First-principles data

With HISS, we obtain for a Si vacancy near the interface of Hf0.5Zr0.5O2/SiO2 on Si(001) (1.7 Å into the Si from interface 1, the upper (001) face of Si against SiO2, at a site bonded to 4 Si, Fermi level at the VBM of Si, against Si) (remark: one site in one model; includes a wider rearrangement of the stack; not checked against measurements) a formation energy (q = 0) of 3.38 eV and a formation energy (q = -1) of 4.91 eV.
With r2SCAN meta-GGA, we obtain for an interface-adjacent O vacancy for o-HfO2(100) on a-SiO2 (5.7 Å into the amorphous SiO2 from interface 1, at a site bonded to 2 Si, Fermi level at the VBM of orthorhombic HfO2, against O2 molecules) (remark: one site in one model; includes a wider rearrangement of the stack; not converged with the cell's size; not checked against measurements) a formation energy (q = -1) of 10.27 eV and a formation energy (q = -2) of 14.46 eV.
Calculations on Ru(CH3NC(CH3)NCH2)(Me-amd) adsorbed on Al/Ru-terminated RuAl(110) (Me-amd: N,N'-dimethylacetamidinate) with r2SCAN+rVV10//rev-vdW-DF2 (remark: the same calculation in rev-vdW-DF2 missed its lab check; the slab's lower magnetic state isn't used) yield an E_form using solid Ru and CH4, NH3 and H2 gases as references of 7.68 eV.
With RPBE//rev-vdW-DF2, we obtain for CH2CH2OH on Cp-precovered Ru(0001) (1.9 Cp/nm²) (periodic surface cell of 1.59 square nanometres) (remark: the same calculation in rev-vdW-DF2 missed its lab check on clean surfaces) an E_form (ref. CH4(g), H2O(g), H2(g)) of 2.83 eV.
With rev-vdW-DF2, we obtain for Ru(PF3) adsorbed on CsCl-type RuSi(110), Ru/Si termination, P precoverage 6.2 nm⁻² (periodic surface cell of 0.97 square nanometres) (remark: this method missed its lab check on clean surfaces) an E_form using solid Ru and HF, PH3 and H2 gases as references of -2.30 eV and a change in adsorption energy relative to the clean surface (positive = weaker binding) of -1.09 eV.
With RPBE//rev-vdW-DF2, we obtain for Al(N(CH3)2)2Cp adsorbed on Al/Cu-terminated θ-CuAl2(101) (remark: the same calculation in rev-vdW-DF2 missed its lab check; the surface itself rearranges) an energy of formation from gaseous Al(N(CH3)2)2Cp of -0.45 eV and an E_form using solid Al and CH4, NH3 and H2 gases as references of 10.51 eV.
With rev-vdW-DF2, we obtain for Zr(CH3)2 on aluminum-terminated D0₂₃-structured ZrAl3(110) (remark: this method missed its lab check) a ΔEf (vs. Zr(s), CH4(g), H2(g)) of 0.25 eV.
Calculations on Ga vacancy near the interface of coherently strained In0.5Ga0.5As on InP(001) (5.2 Å into the In0.5Ga0.5As from interface 1, at a site bonded to 4 As, Fermi level at the VBM of In0.5Ga0.5As, against α-Ga) with HISS (remark: one site in one model; the defect moves or rebonds away from this site; a hybrid's energy for a metal is a doubtful reference; not checked against measurements) yield a formation energy (q = +3) of 2.99 eV, a formation energy (q = +2) of 3.38 eV and a formation energy (q = 0) of 4.16 eV.
With optB88-vdW//rev-vdW-DF2, we obtain for NH2* on NH-precovered Rh(211), 9.4 NH nm⁻² (periodic surface cell of 1.07 square nanometres) (remark: the same calculation in rev-vdW-DF2 missed its lab check on clean surfaces) an E_f (vs. NH3(g), H2(g)) of -0.12 eV and a change in adsorption energy relative to the clean surface (positive = weaker binding) of 0.88 eV.
Calculations on an Al vacancy near the interface of pseudomorphic Al0.25Ga0.75N on GaN(0001) (4.2 Å into the Al0.25Ga0.75N from interface 1, the Ga face, (0001), of GaN against Al0.25Ga0.75N, at a site bonded to 4 N, Fermi level at the VBM of GaN, against fcc Al) with HISS (remark: one site in one model; a broken-symmetry spin state; a hybrid's energy for a metal is a doubtful reference; not checked against measurements) yield a formation energy (q = +1) of 8.60 eV.
With RPBE//rev-vdW-DF2, we obtain for atomically adsorbed hydrogen on I-covered TaSi2(10-12) (Si-terminated, initial I coverage 6.5 per nm²) (periodic surface cell of 1.53 square nanometres) (remark: the same calculation in rev-vdW-DF2 missed its lab check on clean surfaces; the surface itself rearranges; the search may have missed a lower arrangement of the layer) a formation energy relative to H2(g) of 0.10 eV and a change in adsorption energy relative to the clean surface (positive = weaker binding) of 0.32 eV.
With HSE06 hybrid DFT, we obtain for interstitial hydrogen near the interface between Si3N4 and Si(111) (0.6 Å from interface 1 on the amorphous Si3N4 side, Fermi level at the Si VBM, H2 molecules as reference, 1 N neighbours (q = +1), 1 Si neighbours (q = -1)) (remark: one site in one model; its depth differs with its charge; not checked against measurements) a formation energy (q = +1) of -1.84 eV.
With r2SCAN meta-GGA, we obtain for a Si vacancy near the interface of SiO2 on the polar faces of 4H-SiC (model 3) (3.2 Å into the 4H-SiC from interface 1, the Si face, (0001), of 4H-SiC against SiO2, at a site bonded to 4 C, Fermi level at the VBM of 4H-SiC, against Si) (remark: one site in one model; the defect moves or rebonds away from this site; not checked against measurements) a formation energy (q = +2) of 5.12 eV and a formation energy (q = +1) of 5.87 eV.
With RPBE//rev-vdW-DF2, we obtain for HfHCp adsorbed on Hf/N-terminated HfN(100) (remark: the same calculation in rev-vdW-DF2 missed its lab check) a ΔEf (vs. Hf(s), CH4(g), H2(g)) of 5.54 eV.
Calculations on O interstitial defect in amorphous InGaZnO4, cooling rate = 3 K/ps (at a site where it rests at charge 0 as a peroxide ion, with O bonded to In at 2.19 Å, In at 2.22 Å, Zn at 2.26 Å, and O bonded to Ga at 2.10 Å, Zn at 2.11 Å, Fermi level at the conduction band minimum, against ½O2) with HSE06 hybrid DFT (remark: a learned potential made the glass; not checked against measurements, and a related check on crystals missed; one site in one model) yield a defect formation energy, q = -2 of -1.39 eV.
With optB88-vdW//rev-vdW-DF2, we obtain for NH2NH on the Ir(111) surface at a hexafluoroacetylacetonate precoverage of 1.9 nm⁻² (1.61 nm² cell, hfac: hexafluoroacetylacetonate) (remark: the same calculation in rev-vdW-DF2 missed its lab check on clean surfaces) an E_f (vs. NH3(g), H2(g)) of 0.11 eV.
With r2SCAN meta-GGA, we obtain for interstitial O near the a-HfO2/a-InGa3Zn2O8 interface (0.0 Å into the amorphous HfO2 from interface 2, bonded to 2 O at charge +2, bonded to 2 Hf + 1 In + 1 Zn at charge -2, Fermi level at the VBM of amorphous InGa3Zn2O8, against O2 molecules) (remark: one site in one model; its depth differs with its charge; not checked against measurements) a formation energy (q = +1) of 0.41 eV.
Calculations on interstitial oxygen near the interface between GeO2 and Ge(001) (1.2 Å into the Ge from interface 1, bonded to 2 Ge when charged 0 and to 2 Ge when charged -2, Fermi level set to the Ge valence-band maximum, relative to O2 molecules) with r2SCAN meta-GGA (remark: one site in one model; its rebonding leaves an atom further out short of a bond; its depth differs with its charge; not checked against measurements) yield a formation energy (q = -1) of -1.15 eV.
Calculations on an O vacancy filled by one H in amorphous In-Al-Zn oxide, In:Al:Zn atomic ratio 3:1:2 (site-averaged, EF at the CBM, relative to ½O2 and ½H2) with HSE06 (relaxed in HSE06) (remark: a learned potential made the glass; not checked against measurements) yield a defect formation energy, q = +1 of 3.22 eV.
Calculations on zinc on the hafnium site near the interface of a-HfO2 on a-In3GaZn2O8 (in a-HfO2 at 1.7 Å from interface 2, site with 6 bonds to O, EF set at the a-In3GaZn2O8 valence-band edge, against hcp Zn and hcp Hf phases) with r2SCAN meta-GGA (remark: one site in one model; not checked against measurements) yield a formation energy (q = +1) of 9.01 eV, a formation energy (q = 0) of 9.19 eV and a formation energy (q = -1) of 10.07 eV.
Calculations on an O vacancy in amorphous In-Zn oxide (In:Zn = 5:1) (mean over 3 sites with 1 In + 2 Zn around the O site, Fermi level at the conduction band minimum, against ½O2) with HSE06 hybrid DFT (remark: a learned potential made the glass; not checked against measurements) yield a defect formation energy, q = +2 of 2.33 eV.
With r2SCAN meta-GGA, we obtain for interstitial O near the interface of SiO2 on Si3N4 (5.8 Å into the amorphous SiO2 from interface 1, bonded to 1 O + 1 Si at charge 0, bonded to 2 Si at charge -2, Fermi level at the VBM of amorphous Si3N4, against O2 molecules) (remark: one site in one model; its depth differs with its charge; not checked against measurements) a formation energy (q = -1) of 2.12 eV.
With RPBE//rev-vdW-DF2, we obtain for adsorbed SiBr on Sc–Si-terminated ScSi(010) (lattice constants ordered c < a < b) (remark: the same calculation in rev-vdW-DF2 missed its lab check; an adsorbate has partly split; some starts fell apart, so it may be short-lived) an E_form (ref. SiH4(g), HBr(g), H2(g)) of -1.64 eV.
With r2SCAN+rVV10//rev-vdW-DF2, we obtain for atomic Si adsorbed on Si-terminated tetragonal WSi2(112) precovered with 12.9 O per nm² (periodic surface cell of 1.24 square nanometres) (remark: the same calculation in rev-vdW-DF2 missed its lab check on clean surfaces; the surface itself rearranges; the layer rearranges into a higher form than its reference, and a lower one may exist; may include a further rebuilding of the surface) an E_f (vs. SiH4(g), H2(g)) of 0.66 eV and a change in adsorption energy relative to the clean surface (positive = weaker binding) of 0.72 eV.